DFT results

DFT (r2SCAN) predicts that three-coordinated Si bonded to one Ge, one O and one Si near the interface of HfO2/SiO2 on Si0.5Ge0.5(001) biaxially strained to Si (0.4 Å into the Si0.5Ge0.5 from interface 4, the lower (001) face of Si0.5Ge0.5 against SiO2, total charge +1, reaction: Si-H + H on an anion → bare Si + H2) (remark: one path at one site in one model; the same calculation in HSE06 missed its lab check) has a ΔE of the transition state vs. lone neutral DB, free H2 and one hole at E_VBM(Si0.5Ge0.5) of 0.91 eV and a final-state energy minus the summed energies of the lone neutral dangling bond, gas-phase H2 and a hole at the Si0.5Ge0.5 valence band edge of 0.19 eV. HISS gives a Si dangling bond (backed by two Si and one Ge, a model of the Pb1 centre) near the interface of SiO2 on Si0.5Ge0.5(001) strained to Si (1.0 Å into the Si0.5Ge0.5 from interface 1, total charge +1, reaction: Si-H + H in a bond of the channel → bare Si + H2) (remark: one path at one site in one model; the same calculation in HSE06 missed its lab check) a ΔE of the transition state vs. lone neutral DB, free H2 and one hole at E_VBM(Si0.5Ge0.5) of 0.96 eV and a final-state energy minus the summed energies of the lone neutral dangling bond, gas-phase H2 and a hole at the Si0.5Ge0.5 valence band edge of 0.26 eV.